formula  symmetry  case  functional  result
ZnO  F-43m  -1% biaxial strain in the (111) plane  Tersoff (force field)  strain-induced change in total energy 1.645 meV/atom; mean biaxial stress (tension positive) -2.258 GPa
ZnSiN2 (zinc silicon nitride)  P3m1  -0.75% (0001) biaxial strain  vdW-DF-cx  strain-induced change in total energy 1.577 meV/atom; mean biaxial stress (tension positive) -3.248 GPa
beta-silicon nitride  -  -1.2% (0001) biaxial strain  PBEsol  strain-induced change in total energy 5.195 meV/atom; mean biaxial stress (tension positive) -6.723 GPa
ordered Hf0.25Ti0.75O2  P-4m2  under biaxial strain of +1% in the (100) plane, other dimensions fixed  PBEsol  strain-induced change in total energy 2.726 meV/atom; mean biaxial stress (tension positive) 4.019 GPa
GeSi2N4  Cc  +1% (001) biaxial strain  GFN1-xTB (tight binding)  strain-induced change in total energy 2.327 meV/atom; mean biaxial stress (tension positive) 3.386 GPa
zincblende indium arsenide  F-43m  under +1.8% shear between [001] and [110]  revPBE  strain-induced change in total energy 0.913 meV/atom; shear stress σ_s 0.560 GPa
WMoS3Te  P3m1  -0.8% biaxial strain in the (0001) plane  PBE+D3(BJ)  strain-induced change in total energy 2.117 meV/atom; mean biaxial stress (tension positive) -2.125 GPa
WMoS3Se  P3m1  under biaxial strain of +1% in the (0001) plane, other dimensions fixed  GFN1-xTB (tight binding)  strain-induced change in total energy 2.247 meV/atom; mean biaxial stress (tension positive) 1.990 GPa
InAl5P2As4  Pmm2  +2.4% (010) biaxial strain  GFN1-xTB (tight binding)  strain-induced change in total energy 8.906 meV/atom; mean biaxial stress (tension positive) 2.632 GPa
BaCrO2  P4/mmm  -1% (001) biaxial strain  PET-OMat-S (machine-learned potential)  strain-induced change in total energy 2.803 meV/atom; mean biaxial stress (tension positive) -2.732 GPa
HfWTi2Si4  Pm  +1.6% [100] uniaxial strain  PET-MAD-S 1.6 (machine-learned potential)  strain-induced change in total energy 3.089 meV/atom; σ (uniaxial, tension positive) 4.070 GPa
CePdGa6  P4/mmm  -1% (100) biaxial strain  PBEsol  strain-induced change in total energy 1.563 meV/atom; mean biaxial stress (tension positive) -1.380 GPa
GeBiSbTe4  -  sheet, +0.5% biaxial strain in its plane  PBEsol  strain-induced change in total energy 0.330 meV/atom; mean in-plane stress (σ_xx + σ_yy)/2 (negative in compression) 0.540 N/m
Ga4Al2P5Sb  Cm  +1.6% (010) biaxial strain  MACE-MPA-0 (machine-learned potential)  strain-induced change in total energy 5.266 meV/atom; mean biaxial stress (tension positive) 2.349 GPa
V3PdCu3Mg  P4mm  -1.2% (001) biaxial strain  PBEsol  strain-induced change in total energy 1.867 meV/atom; mean biaxial stress (tension positive) -1.870 GPa
FeCoSi4  R-3m  -1.2% (0001) biaxial strain  MACE-MPA-0 (machine-learned potential)  strain-induced change in total energy 3.295 meV/atom; mean biaxial stress (tension positive) -3.358 GPa